Calculated properties

rearranged form of bare C54-TiSi<sub>2</sub>(001), after adsorbing 23.0 O per nm², cell area 1.57 nm² by r2SCAN+rVV10 (remark: a rebuilt layer, which a real surface needn't reach) => mean Bader charge before the modification (lifted surface Ti bonded to 4 O of the added atoms) 1.29 e, mean Bader charge after the modification (lifted surface Ti bonded to 4 O of the added atoms) 2.24 e, mean length of the intact back bonds to Si before the modification (lifted surface Ti bonded to 4 O of the added atoms) 2.698 Å, mean length of the intact back bonds to Si after the modification (lifted surface Ti bonded to 4 O of the added atoms) 2.583 Å